First-principles data

According to rev-vdW-DF2, Mo((CH3)3CN)(N(CH3)2)2 adsorbed on Mo/N-terminated β-Mo2N(001) has a closest Mo(ads)–N(surf) contact of 1.98 angstrom, a shortest Mo(adsorbate)–Mo(surface) bond length of 2.55 angstrom, a closest N(ads)–Mo(surf) contact of 2.19 angstrom, a r_max(C–C), adsorbate-internal bonds of 1.54 angstrom, a d_max(Mo-N) within the adsorbate of 2.17 angstrom and a d_max(C-N) within the adsorbate of 1.49 angstrom.